Simulation summary

At the MACE-MPA-0 (machine-learned potential) level, Sr substituting for Na in NaBaAgSnSe4 (I-4) (1 in 4) shows a substitution energy of -1.49 eV.
At the GAM level, Sn substituting for Al (15-fold site) in Fe3Al2Si3 (P-1) (1 in 8) shows a substitution energy of 1.30 eV.
According to DFT-PBEsol, a La atom occupying a Ba lattice site (La_Ba) in tetragonal BaRh₂Zn₂ (I4/mmm) (1 of 5 replaced) has a substitution energy of -1.41 eV.
At the rSCAN level, Mn substituting for Mg in ilmenite-type MgGeO3 (R-3) (1 in 8) (remark: doubtful: it includes the strain energy of another functional's geometry) shows a substitution energy of 2.45 eV.
According to DFT (LDA), Pb substituting for In in WIr2In (P4/mmm) (1 in 8) (remark: doubtful: it includes the strain energy of another functional's geometry) has a substitution energy of 1.74 eV.
At the DFT-PBEsol level, a Ga atom occupying an In lattice site (Ga_In) in orthorhombic Y₃Co₃In (Cmcm) (1 of 6 replaced) shows a substitution energy of -0.43 eV.
According to optB88-vdW, a Cd atom occupying an In lattice site (Cd_In) in rhombohedral InAl₄P₃Sb₂ (R3m) (1 of 4 replaced) (remark: doubtful: it includes the strain energy of another functional's geometry) has a substitution energy of 0.31 eV.
According to HSE06+D3(BJ), a Bi atom occupying a Se lattice site (Bi_Se) in orthorhombic AgSe₂NbO₇ (Cmcm) (1 of 8 replaced) has a substitution energy of -0.15 eV.
At the BEEF-vdW level, Zr substituting for Hf (next to 10 Hf and 2 In) in Hf5In (P-62m) (1 in 30) (remark: doubtful: it includes the strain energy of another functional's geometry) shows a substitution energy of -0.07 eV.
According to DFT-PBEsol, a Re atom occupying a Mg lattice site (Re_Mg) in NiAs-type magnesium telluride (1 of 18 replaced) has a substitution energy of 4.51 eV.
According to DFT-HSE06, a Pd atom occupying a Ta lattice site (Pd_Ta) in wolframite-type gallium tantalate (P2/c) (1 of 4 replaced) (remark: doubtful: it includes the strain energy of another functional's geometry) has a substitution energy of 11.44 eV.
At the DFT-r2SCAN level, a Bi atom occupying an In lattice site (Bi_In) in chalcopyrite copper indium diselenide (I4̄2d) (1 of 8 replaced) shows a substitution energy of 1.59 eV.
At the DFT-r2SCAN level, a Hf atom occupying a Sc lattice site (Hf_Sc) (14-fold site) in tetragonal Mg₄Sc₃Ag (P4/mmm) (1 of 12 replaced) shows a substitution energy of 0.61 eV.
According to optB88-vdW, a Sb atom occupying a Sn lattice site (Sb_Sn) in cubic IrSn₂ (Fm3̄m) (1 of 16 replaced) (remark: doubtful: it includes the strain energy of another functional's geometry) has a substitution energy of 0.11 eV.
According to DFT-HSE06, a P atom occupying a S lattice site (P_S) in orthorhombic CdHg₂S₂Se (Cmc2₁) (1 of 12 replaced) has a substitution energy of 2.04 eV.
At the DFT-r2SCAN level, a Ge atom occupying a Ga lattice site (Ge_Ga) (site 2 of 4) in rhombohedral Ga₈PAs₇ (R3) (1 of 16 replaced) shows a substitution energy of 1.12 eV.
At the DFT-r2SCAN level, a Sn atom occupying a vanadium lattice site (Sn_V) in L12 VRh₃ (1 of 8 replaced) shows a substitution energy of 0.37 eV.
According to BLYP, a Fe atom occupying a Pt lattice site (Fe_Pt) in tetragonal PtAu₂ (I4/mmm) (1 of 9 replaced) (remark: doubtful: it includes the strain energy of another functional's geometry) has a substitution energy of -0.08 eV.
At the PET-OMat-S (machine-learned potential) level, a Zn atom occupying a Pt lattice site (Zn_Pt) (next to 12 Cu) in orthorhombic Pt₃AgCu₈ (Pmmm) (1 of 12 replaced) shows a substitution energy of 0.14 eV.
According to DFT-PBEsol, Be substituting for Si in Ta2Si (I4/mcm) (1 in 8) has a substitution energy of 0.73 eV.
According to MACE-MPA-0+D3(BJ) (machine-learned potential), Ga substituting for Mn (next to 4 Co and 4 Mn) in Mn2CoAl (F-43m) (1 in 16) has a substitution energy of -0.21 eV.
According to AM05, Cd substituting for Ga in Sc3NiGa2Al3 (P31m) (1 in 6) (remark: doubtful: it includes the strain energy of another functional's geometry) has a substitution energy of 1.30 eV.
At the DFT-HSE06 level, a Se atom occupying a Te lattice site (Se_Te) (site 5 of 6) in monoclinic Mg₂Cd₅STe₆ (Cm) (1 of 12 replaced) shows a substitution energy of -0.39 eV.
At the DFT (LDA) level, a Hg atom occupying an In lattice site (Hg_In) in cubic PtIn₂ (Fm3̄m) (1 of 16 replaced) (remark: doubtful: it includes the strain energy of another functional's geometry) shows a substitution energy of 0.66 eV.
At the DFT-r2SCAN level, a Pb atom occupying a Cd lattice site (Pb_Cd) in B1 cadmium selenide (1 of 16 replaced) shows a substitution energy of -0.10 eV.
According to r²SCAN+SOC, a Ta atom occupying a Ti lattice site (Ta_Ti) in tetragonal Ti₂RuAu (P4/mmm) (1 of 16 replaced) has a substitution energy of 0.61 eV.
According to rev-vdW-DF2, an I atom occupying a Te lattice site (I_Te) (next to 3 Mo) in hexagonal WMoTe₄ (P6̄m2) (1 of 16 replaced) has a substitution energy of 0.63 eV.
At the DFT-HSE06 level, a W atom occupying a Cr lattice site (W_Cr) in monoclinic CrPO₅ (Cc) (1 of 4 replaced) shows a substitution energy of -2.76 eV.
At the DFT-HSE06 level, a Si atom occupying an O lattice site (Si_O) (site 1 of 2) in Rh2O3(II)-type iron(III) oxide (Pbcn) (1 of 24 replaced) (remark: doubtful: it includes the strain energy of another functional's geometry) shows a substitution energy of 1.11 eV.
At the PET-MAD-S 1.6+D3(BJ) (machine-learned potential) level, a Pb atom occupying a Ga lattice site (Pb_Ga) (site 3 of 5) in monoclinic Ga₅P₄Sb (Cm) (1 of 15 replaced) shows a substitution energy of 1.82 eV.
At the BEEF-vdW level, a Zn atom occupying a Ga lattice site (Zn_Ga) in rhombohedral GaBPAs (R3m) (at a (0001) biaxial strain of -1.2% (ordered structure's axes), site fraction 1/7) (remark: doubtful) shows a substitution energy of 0.38 eV.
According to optB86b-vdW, a Si atom occupying a C lattice site (Si_C) in trigonal K₂NaAg₃C₆N₆ (P3̄1m) (1 of 12 replaced) (remark: doubtful: it includes the strain energy of another functional's geometry) has a substitution energy of 1.45 eV.